At the r2SCAN+D3(BJ) level, BiRhI6 (C2) shows a wavenumber of the lowest-lying optical phonon at the Brillouin zone centre (negative if imaginary) of 18.74 cm-1.
At the rVV10 level, GeBi₂SeTe₃ (R3m) shows a wavenumber of the lowest-lying optical phonon at the Brillouin zone centre (negative if imaginary) of 32.38 cm-1.
According to DFT-PBEsol, Ba₃S₂Se (P3̄m1) has a wavenumber of the lowest-lying optical phonon at the Brillouin zone centre (negative if imaginary) of 62.83 cm-1, a mean high-frequency relative permittivity of 5.178, a mean linear expansion coefficient α at room temperature of 12.88 ppm/°C, an in-plane (⊥ c) coefficient of linear thermal expansion at room temperature of 12.95 ppm/°C, a linear expansion coefficient α_∥c at room temperature of 12.73 ppm/°C and a Grüneisen γ(300 K) of 1.400.
According to MACE-MPA-0 (machine-learned potential), LaKO₂ (P6₃/mmc) has a wavenumber of the lowest-lying optical phonon at the Brillouin zone centre (negative if imaginary) of 35.01 cm-1.
According to DFT-PBEsol, alpha-Sr2VO4 (I4/mmm) has a wavenumber of the lowest-lying optical phonon at the Brillouin zone centre (negative if imaginary) of 123.7 cm-1.
According to SG4, PtZnSi (F-43m) has a wavenumber of the lowest-lying optical phonon at the Brillouin zone centre (negative if imaginary) of 196.6 cm-1.
According to DFT-PBEsol, InAl3P2As2 (Cm) has a wavenumber of the lowest-lying optical phonon at the Brillouin zone centre (negative if imaginary) of 61.70 cm-1.
At the DFT-PBEsol level, InTl₂CsCl₆ (R3) (at the lattice parameters of CsK₂InCl₆) shows a wavenumber of the lowest-lying optical phonon at the Brillouin zone centre (negative if imaginary) of 29.18 cm-1.
According to PET-MAD-S 1.6 (machine-learned potential), MoAs2 (C2/m) (+4.5% shear strain between [001] and [010]) has a wavenumber of the lowest-lying optical phonon at the Brillouin zone centre (negative if imaginary) of 134.0 cm-1.
At the DFT-PBEsol level, Ni₂RuY₃ (P4/mmm) shows a wavenumber of the lowest-lying optical phonon at the Brillouin zone centre (negative if imaginary) of 67.82 cm-1, an ab-plane electron-phonon resistivity at room temperature of 14.33 μΩ-cm, a phonon-induced electrical resistivity in the c direction at room temperature of 7.991 μΩ-cm, a dimensionless electron–phonon coupling λ_el-ph of 0.189 and an electronic mean free path at room temperature of 12.60 nm.
At the DFT-PBEsol level, Rh2Zr3Cd (Fmmm) shows a wavenumber of the lowest-lying optical phonon at the Brillouin zone centre (negative if imaginary) of -81.52 cm-1.
According to SG4, strontium aluminum tantalate (Fm3̄m) (at the lattice parameters of Ba₂AlTaO₆) has a wavenumber of the lowest-lying optical phonon at the Brillouin zone centre (negative if imaginary) of 48.91 cm-1, a mean high-frequency relative permittivity of 4.399, a directionally averaged long-wavelength refractive index of 2.097 and a birefringence (n_e − n_o) of 0.000.
At the DFT-PBEsol level, Cr₇Ta (I4/mmm) shows a wavenumber of the lowest-lying optical phonon at the Brillouin zone centre (negative if imaginary) of 148.4 cm-1.
At the DFT-PBEsol level, BaKAs (F4̄3m) shows a wavenumber of the lowest-lying optical phonon at the Brillouin zone centre (negative if imaginary) of 105.8 cm-1 and a birefringence (n_e − n_o) of 0.000.
According to HISS, ordered In₀.₇₅Ga₀.₂₅N (P4̄3m) has a wavenumber of the lowest-lying optical phonon at the Brillouin zone centre (negative if imaginary) of 134.1 cm-1.
According to DFT-r2SCAN, titanite-type CaGe₂O₅ (C2/c) (under uniaxial strain of -1% in the [010] direction) has a wavenumber of the lowest-lying optical phonon at the Brillouin zone centre (negative if imaginary) of 84.14 cm-1, a mean high-frequency relative permittivity of 3.527 and a directionally averaged long-wavelength refractive index of 1.878.
At the MACE-MPA-0 (machine-learned potential) level, MoSi2-type Au2Al (I4/mmm) (-1% biaxial strain in the (001) plane) shows a wavenumber of the lowest-lying optical phonon at the Brillouin zone centre (negative if imaginary) of 82.15 cm-1.
At the PET-MAD-S 1.6 (machine-learned potential) level, SnCuNi₂ (I4/mmm) shows a wavenumber of the lowest-lying optical phonon at the Brillouin zone centre (negative if imaginary) of 139.7 cm-1.
According to GFN1-xTB (tight binding), Sn₂GeSi₉ (P3m1) has a wavenumber of the lowest-lying optical phonon at the Brillouin zone centre (negative if imaginary) of 31.90 cm-1.
According to rVV10, galena (PbS) (Fm-3m) (+4.5% shear strain between [110] and [001]) has a wavenumber of the lowest-lying optical phonon at the Brillouin zone centre (negative if imaginary) of 42.43 cm-1.
At the DFT-r2SCAN level, NaFeS3 (R-3) (-2% biaxial strain in the (0001) plane) shows a wavenumber of the lowest-lying optical phonon at the Brillouin zone centre (negative if imaginary) of 57.62 cm-1.
According to MEAM (force field), PdY (Cmcm) (under uniaxial strain of +1.2% in the [010] direction) has a wavenumber of the lowest-lying optical phonon at the Brillouin zone centre (negative if imaginary) of 19.86 cm-1.
At the DFT-PBEsol level, Al₆P₂AsSb₃ (P3m1) ((112̄0)-plane biaxial strain: +3%) shows a wavenumber of the lowest-lying optical phonon at the Brillouin zone centre (negative if imaginary) of 34.93 cm-1.
According to DFT-PBEsol, SnCa₂Se₃ (P3̄m1) has a wavenumber of the lowest-lying optical phonon at the Brillouin zone centre (negative if imaginary) of 62.91 cm-1.
According to DFT-r2SCAN, BiSn₆Au₃Sb₂ (C2/m) (under uniaxial strain of -0.75% in the [001] direction) has a wavenumber of the lowest-lying optical phonon at the Brillouin zone centre (negative if imaginary) of 41.23 cm-1.
According to rVV10, Ge4SF6 (R3) (at 4.5 GPa) has a wavenumber of the lowest-lying optical phonon at the Brillouin zone centre (negative if imaginary) of 77.70 cm-1.
According to DFT-PBEsol, Ga₇NSb₆ (I4̄m2) has a wavenumber of the lowest-lying optical phonon at the Brillouin zone centre (negative if imaginary) of -117.2 cm-1.
At the HSE06+D3 level, TeI₃ (Cm) shows a wavenumber of the lowest-lying optical phonon at the Brillouin zone centre (negative if imaginary) of 10.20 cm-1.
According to DFT-r2SCAN, CdRbPO₄ (I4̄) has a wavenumber of the lowest-lying optical phonon at the Brillouin zone centre (negative if imaginary) of -36.54 cm-1, a mean high-frequency relative permittivity of 2.389, a directionally averaged long-wavelength refractive index of 1.546 and a birefringence (n_e − n_o) of -0.011.
According to DFT (LDA), GeSbSe₃ (R3̄) has a wavenumber of the lowest-lying optical phonon at the Brillouin zone centre (negative if imaginary) of 43.19 cm-1.
At the vdW-DF level, Sn₂OH₂ (C2/m) shows a wavenumber of the lowest-lying optical phonon at the Brillouin zone centre (negative if imaginary) of 31.14 cm-1.
At the DFT-r2SCAN level, ZnPb₂SeS₂ (C2/c) shows a wavenumber of the lowest-lying optical phonon at the Brillouin zone centre (negative if imaginary) of -122.1 cm-1.